Computed values

Calculations on ZrWVN2 (space group Cc) with PBEsol+DMFT yield a largest persistent d-electron local moment in the paramagnet of 0.263 μ_B, a largest instantaneous d-shell moment m_inst of 1.808 μ_B and a quasiparticle mass enhancement 1/Z of 1.216. Calculations on the titanium tantalum aluminum carbide Ti₅TaAl₂C₄ (space group P3m1, trigonal) with SevenNet-l3i5 (machine-learned potential) yield a polycrystalline shear modulus in the Voigt-Reuss-Hill approximation of 88.75 GPa, a modulus of elasticity (Hill average) of 226.6 GPa, an elastic stiffness coefficient c11 of 312.8 GPa, an elastic stiffness coefficient c12 of 116.4 GPa, an elastic stiffness coefficient c13 of 97.03 GPa and an elastic stiffness coefficient c33 of 277.8 GPa. With HSE06, we obtain for Ta₈Pd intermetallic (space group I4/mmm, tetragonal) a volume of 17.7 Å^3/atom. With LDA, we obtain for RbCdClBr₂ (space group P2₁/m, monoclinic) (+1.5% equibiaxial strain in (001), other strain components zero) a calculated minimum direct energy gap of 2.741 eV. Calculations on Ti₂TaMoNb₂C₆ (space group C2, monoclinic) (-1.5% (001) biaxial strain) with PET-MAD-S 1.6 (machine-learned potential) yield a volume of 10.5 Å^3/atom. With HSE06, we obtain for the barium lanthanum tin oxide BaLaSn₂O₆ (space group Fm3̄m, cubic) a longitudinal wave velocity of the polycrystalline aggregate of 5.675 km s⁻¹, an aggregate shear-wave velocity VS of 3.195 km s⁻¹ and an elastic-constant Debye temperature TD of 434.3 K. With PET-OMat-S (machine-learned potential), we obtain for Sc6RhP2 (space group P-62m) a bulk modulus K of 86 GPa. With HSE06, we obtain for Ge (space group P4₃2₁2, tetragonal) (+2.25% shear, axes [110] and [001]) a calculated minimum direct energy gap of 0.950 eV, a strain energy of 1.836 meV/atom and a shear stress of 1.261 GPa. With mBEEF, we obtain for CsRbThSnS₄ (space group P2/m, monoclinic) a volume of 31.1 Å^3/atom. With HSE06, we obtain for Ta₂ZnAl intermetallic (space group Amm2, orthorhombic) a bulk modulus K of 167 GPa. Calculations on OsPdP (space group F-43m) with HSE06 yield a formation energy of -0.29 eV/atom. With PBEsol+DMFT, we obtain for TaMoSe₂Te₂ (space group P3m1, trigonal) a largest persistent d-electron local moment in the paramagnet of 0.000 μ_B, a largest instantaneous d-shell moment m_inst of 1.788 μ_B and a quasiparticle mass enhancement 1/Z of 1.002. With HISS, we obtain for the tantalum silicide Ta₂Si (space group I4/mcm, tetragonal) (-1.2% [100] uniaxial strain) a calculated electronic band gap of 0.00 eV. In experiments on unstrained Ta2Si (I4/mcm), the band gap is 0 eV (metallic, no gap). With HSE06+BSE, we obtain for C₂H₆Zn (space group P2₁/c, monoclinic) (2 GPa) an exciton binding energy (lowest direct state) of 1.071 eV, a lowest bright exciton energy of 4.936 eV and an index of refraction n at a wavelength of 589 nm accounting for electron-hole attraction of 1.971. Calculations on HfAu4Ga (space group Cmmm) with rMS-RPBEl yield a formation energy of -0.45 eV/atom. Calculations on the barium aluminum platinum silicide BaAl₂PtSi (space group I4mm, tetragonal) with PBEsol yield a ρλ figure of merit for basal-plane transport of 12.80 10⁻¹⁶ Ω m², a c-axis resistivity–mean free path product of 24.98 10⁻¹⁶ Ω m², a VRH Poisson's ratio of 0.276, a longitudinal wave velocity of the polycrystalline aggregate of 4.680 km s⁻¹, an aggregate shear-wave velocity VS of 2.605 km s⁻¹ and an elastic-constant Debye temperature TD of 315.4 K.